First-principles data

| Formula | Symmetry | Case | Method | Result |
|---|---|---|---|---|
| HfZr2TiO8 | I-42m | - | r²SCAN | hole mass (harmonic mean over directions) 1.667 m_e |
| AlB5N6 | R3 | at 4 GPa | GGA-PBEsol | hole mass (harmonic mean over directions) 0.758 m_e |
| ordered Mg₀.₂₅Cd₀.₂₅Zn₀.₅O | Amm2, No. 38 | - | PBEsol+D3(BJ) | hole mass (harmonic mean over directions) 0.463 m_e |
| GeBi₃SbTe₇ | P3m1, No. 156 | - | rVV10 | hole mass (harmonic mean over directions) 0.087 m_e; shear modulus (Hill average) 21.97 GPa; Young's modulus (Hill average) 54.78 GPa; elastic constant C11 71.95 GPa; elastic constant C12 18.15 GPa |